crystal  system  theory  remark  result
phosphorus replacing nickel at a Σ5 (210)[001] symmetrical tilt boundary in CsCl-structured NiAl  5.45 solute atoms per nm²  PBEsol + Landauer transport  the same calculation in r2SCAN missed its lab check on pure metals' clean boundaries; the solute changed the boundary's structure; may not be converged  specific resistance added to the clean boundary's 0.717 fΩ m²; specific resistance 1.50 fΩ m²; mean electron reflection probability 60.5 %; Landauer conductance per area 0.4034 ×10¹⁵ S/m²
Pt(MeCp)Me3 adsorbed on bare Ir(111)  coverage 0.98 per nm², intact  r²SCAN+rVV10  -  net Bader charge on the adsorbate 0.09 e; work function change on adsorption -1.94 eV